Simulation summary

PBEsol predicts that Ta substituting for Nb (15-fold site) in Nb4Cu3 (Cmmm) (1 in 16) has a DOS within ~0.4 eV of E_F of 0.873 states/eV per atom.

PBEsol predicts that a vanadium substitutional on chromium in scandium chromium oxide (ScCrO4) (Cmcm) (1 out of 6) has a DOS within ~0.4 eV of E_F of 0.340 states/eV per atom, a spin polarization near the Fermi level of 95.02 %, a M_tot per cell of 5 μ_B and a largest atomic spin magnetic moment of 0.753 μ_B.

r2SCAN gives Co substituting for Ge in Sc3GeS2 (P-3m1) (1 in 4) a DOS within ~0.4 eV of E_F of 0.477 states/eV per atom.

r2SCAN+SOC predicts that La_Nb in A15 AuNb3 (dopant: La, 16.7%) has a DOS within ~0.4 eV of E_F of 0.908 states/eV per atom.

rev-vdW-DF2 gives Mo2VNbSe6Te2 (Imm2) a DOS within ~0.4 eV of E_F of 0.462 states/eV per atom, a spin polarization near the Fermi level of -8.96 %, a largest atomic spin magnetic moment of 0.925 μ_B and a mixing enthalpy with respect to Imm2 NbMoSe3Te and Imm2 VMoSe3Te of 4.988 meV/atom.

r2SCAN predicts that V_Ca[0] (13-fold site) in intermetallic SrCa3Zn2 (P4mm) (24 atoms/cell) has a DOS within ~0.4 eV of E_F of 0.840 states/eV per atom.

HSE06 predicts that V_Cu[0] (next to 8 Au and 4 Cu) in intermetallic Au4Cu3In (C2/m) (32 atoms/cell) has a DOS within ~0.4 eV of E_F of 0.254 states/eV per atom.

r2SCAN+rVV10 gives Vac_Se[0] (site 4 of 4) in molybdenum vanadium selenide (Mo3VSe8) (P-6m2) (36 atoms/cell) (remark: doubtful: the average over energy may be far from the value at the Fermi level itself, and can even change the other way) a DOS within ~0.4 eV of E_F of 0.152 states/eV per atom and a spin polarization near the Fermi level of -16.02 %.

r2SCAN gives a neutral Co vacancy (site 1 of 4) in TiTaIr2Co4 (Pmm2) (32-atom cell) a DOS within ~0.4 eV of E_F of 0.933 states/eV per atom.

r2SCAN predicts that BaRu4Sb12 (Im-3) has a DOS within ~0.4 eV of E_F of 0.638 states/eV per atom.

r2SCAN predicts that Ga_Al (site 1 of 3) in intermetallic Pt2NiAl3 (R3m) (1 out of 12) has a DOS within ~0.4 eV of E_F of 0.477 states/eV per atom.

PBEsol predicts that Fe_Co (4-fold site) in Co6MgAsP3 (P-6m2) (1 out of 18) has a DOS within ~0.4 eV of E_F of 0.620 states/eV per atom, a spin polarization near the Fermi level of -0.14 %, a M_tot per cell of 0.140 μ_B and a largest atomic spin magnetic moment of 0.102 μ_B.

WC gives Heusler Co2MnSi a DOS within ~0.4 eV of E_F of 0.371 states/eV per atom, a spin polarization near the Fermi level of 65.18 % and a largest atomic spin magnetic moment of 2.843 μ_B. Measurements on Co2MnSi (Fm-3m) find an ordered moment of 3.57 μB (Heusler, for Mn).

HSE06 gives a neutral Nb vacancy (site 2 of 3) in Zr3Nb3C2N4 (P4mm) (48-atom cell) a DOS within ~0.4 eV of E_F of 0.243 states/eV per atom.

r2SCAN+SOC predicts that intermetallic BaMg2Ag4Zn (R-3m) has a DOS within ~0.4 eV of E_F of 0.411 states/eV per atom.

AM05 gives C substituting for N (next to 1 Mo and 5 Nb) in Nb3MoN4 (Amm2) (12.5% C) a DOS within ~0.4 eV of E_F of 0.157 states/eV per atom.

PBEsol predicts that Fe_Ru in RuB (ruthenium monoboride) (Immm) (dopant: Fe, 12.5%) has a DOS within ~0.4 eV of E_F of 0.359 states/eV per atom.

vdW-DF3-opt2 predicts that V6Cr2Mo3In (Immm) has a DOS within ~0.4 eV of E_F of 0.838 states/eV per atom.

r2SCAN+D3(BJ)-ATM gives Rh_Sn[0] (7-fold site) in intermetallic Rh3Sn7 (Im-3m) (40 atoms/cell) a DOS within ~0.4 eV of E_F of 0.356 states/eV per atom.

vdW-DF2 gives Hg_Al (2-fold site) in intermetallic FeAl5 (I4/mcm) (1 out of 40) a DOS within ~0.4 eV of E_F of 0.593 states/eV per atom.

HSE03 gives Pb_Hf in Hf6CN (P-31c) (1 out of 24) a DOS within ~0.4 eV of E_F of 0.514 states/eV per atom.

r2SCAN+rVV10 predicts that MnPd5 (C2/m) (remark: not the ground state) has a DOS within ~0.4 eV of E_F of 0.984 states/eV per atom, a spin polarization near the Fermi level of -5.48 % and a largest atomic spin magnetic moment of 4.299 μ_B.

HSE06 gives Zr_Ti in intermetallic TiRh7 (Fm-3m) (1 out of 4) a DOS within ~0.4 eV of E_F of 0.716 states/eV per atom.

r2SCAN gives In_Ge (8-fold site) in strontium germanide (Sr5Ge3) (I4/mcm) (1 out of 12) a DOS within ~0.4 eV of E_F of 0.568 states/eV per atom.

HISS gives Zn substituting for Pt in Pt2Al3 (P-3m1) (1 in 18) a DOS within ~0.4 eV of E_F of 0.136 states/eV per atom.

TM predicts that Fe substituting for Mo in MoIr3 (P63/mmc) (1 in 6) has a DOS within ~0.4 eV of E_F of 0.589 states/eV per atom, a spin polarization near the Fermi level of 1.37 %, a M_tot per cell of 4.349 μ_B and a largest atomic spin magnetic moment of 3.190 μ_B.

r2SCAN gives PdNiGe (P21/m) a DOS within ~0.4 eV of E_F of 0.219 states/eV per atom.

PBEsol predicts that Cu3AsSe4 (Pmn21) has a DOS within ~0.4 eV of E_F of 0.392 states/eV per atom.

r2SCAN predicts that iron indium oxide (FeIn2O4) (I41/amd) (remark: doubtful) has a DOS within ~0.4 eV of E_F of 0.210 states/eV per atom.

r2SCAN gives a neutral Sn vacancy (5-fold site) in Sr2Cu4GaSn3 (P-4m2) (30-atom cell) a DOS within ~0.4 eV of E_F of 0.434 states/eV per atom.

PBEsol gives V_Ag[0] (next to 12 Ag) in intermetallic Ag7Al (C2/m) (32 atoms/cell) a DOS within ~0.4 eV of E_F of 0.292 states/eV per atom.

r2SCAN+SOC gives intermetallic Pt7In (Fm-3m) a DOS within ~0.4 eV of E_F of 0.989 states/eV per atom.